Computed values

SnAl₂Ga₃La₃O₁₄ [No. 150] by Meep, on r2SCAN with the gap of HSE06 → wire-grid extinction ratio at 193 nm 5.9 dB, wire-grid transmittance at 193 nm 67 %
Lu₄Al₂O₉ (LuAM) [No. 14] by r2SCAN, averaged at 300 K, over all directions → mean hole mass 10.80 mₑ
SnAg₂Tl₂Te₄ [No. 42] by r²SCAN → bulk modulus 27 GPa
BaCaO2 [Pnma] by a fit to the RPA's screening (on r2SCAN's bands) → inverse range of the screening 1.36 Å⁻¹
La2(CN2)3 [C2/m] by r²SCAN → shear modulus 30 GPa, Young's modulus 80 GPa
K₂Sb₄S₇ [No. 15] by HSE06+D3 → magnetic moment 0.0 μB/atom
Zn₂TeSe [No. 160] by HSE06+D3 → electronic permittivity 6.75, lowest optical vibration at Γ 46 cm⁻¹, highest vibration at Γ, with the longitudinal shift 248 cm⁻¹
ZnHg₂S₃ [No. 44] by a photodiode's simulation (drift-diffusion, with HSE06's gap and carriers and r2SCAN+rVV10's spectrum) → saturation current density 1353.3 A/cm², quantum efficiency at 850 nm 98 %
VTaC [No. 156] by r²SCAN → formation energy -0.6 eV/atom
TiCu₄S₄ [No. 121], bands: hse06, direction: fastest, kelvin: 300, field: 100, length: 50, mass: 2 by ensemble Monte Carlo (on r2SCAN's valleys corrected by HSE06, with an input set by hand) (remark: with an input chosen by hand, with imaginary phonons left out) → maximum drift velocity of electrons 0.32 10⁷ cm/s, field at which electrons reach 90% of their maximum velocity 430 kV/cm, fall of the electrons' velocity between the field of its maximum and twice that field 8 %, drift velocity of electrons at 100 kV/cm 0.13 10⁷ cm/s, mean energy of electrons at 100 kV/cm 0.045 eV, mean velocity of electrons over their first 50 nm at 100 kV/cm 0.129 10⁷ cm/s
FeLi₂F₆ [No. 136] by HSE → calculated least direct gap 2.53 eV
La4GeSbTe2 [P2/m] by r²SCAN → formation energy -1.6 eV/atom
GaLa₂N₃ [No. 15], temperature: 300, mass of: La, mass: 87.6 by Boltzmann equation in r2SCAN, with La's mass set to 87.6 → mean lattice thermal conductivity at 300 K by the Boltzmann equation in r2SCAN, with one element's mass changed 3.09 W/(m K), lattice thermal conductivity in its best direction at 300 K by the Boltzmann equation in r2SCAN, with one element's mass changed 3.23 W/(m K), lattice thermal conductivity in its worst direction at 300 K by the Boltzmann equation in r2SCAN, with one element's mass changed 3.01 W/(m K), ratio of the best direction's lattice thermal conductivity to the worst's at 300 K by the Boltzmann equation in r2SCAN, with one element's mass changed 1.07, mean lattice thermal conductivity with one isotope of each element at 300 K by the Boltzmann equation in r2SCAN, with one element's mass changed 3.10 W/(m K), mean width of the phonons, as a share of their frequency, at 300 K by the Boltzmann equation in r2SCAN, with one element's mass changed 2.67 %
SnZnLa [No. 194] by r²SCAN → volume 26 Å³/atom
Sn₂Zn₃O₇ [No. 36] by HSE → calculated least direct gap 3.02 eV, calculated band gap with spin-orbit coupling 3.02 eV, density 6.81 g/cm³, energy above competing phases 67 meV/atom
IrTe₆I₃ [No. 167], temperature: 600, bands: hse06, carriers: holes, doping: 19 by strained cells' stresses (r2SCAN+rVV10) → longitudinal modulus, as AMSET was given it 33 GPa
Bi₂GeSe₄ [No. 166] by r2SCAN+D4 → density 6.98 g/cm³
Co₇Fe₃ [No. 12] by r²SCAN → volume 11 Å³/atom
AlHg₂CuS₄ [No. 82], bands: hse06, direction: fastest, kelvin: 300, field: 100, length: 50, alpha: 0.63 by ensemble Monte Carlo (on r2SCAN's valleys corrected by HSE06, with an input set by hand) (remark: with an input chosen by hand) → maximum drift velocity of electrons 1.81 10⁷ cm/s, field at which electrons reach 90% of their maximum velocity 26 kV/cm, field at the electrons' peak velocity 33 kV/cm, fall of the electrons' velocity between the field of its maximum and twice that field 30 %, drift velocity of electrons at 100 kV/cm 1.00 10⁷ cm/s, mean energy of electrons at 100 kV/cm 0.968 eV
rock-salt scandium monoselenide [No. 225], at: L by a learned potential, harmonic, on a structure that the potential relaxed and DFT didn't → lowest optical phonon at Γ (negative if imaginary) by a learned potential 256 cm⁻¹, highest phonon at Γ without the LO shift by a learned potential 256 cm⁻¹, lowest phonon among the waves that double the cell (negative if imaginary) by a learned potential 58 cm⁻¹, most imaginary phonon (negative, or 0 if there is none) by a learned potential 0 cm⁻¹, top of the phonon spectrum by a learned potential 257 cm⁻¹, mean phonon frequency by a learned potential 165 cm⁻¹
Ni₄Tb₃Si₄ [No. 71], (103) facet, NM calculation by r²SCAN → work function 3.5 eV
InSb₂Te [No. 123] by r2SCAN+rVV10 → magnetic moment 0.0 μB/atom
Cs2ScInF6 [Fm-3m] by r2SCAN+rVV10 → formation energy -3.3 eV/atom
B2 AuSc, (221) facet by r2SCAN+rVV10 → surface energy 1.6 J/m2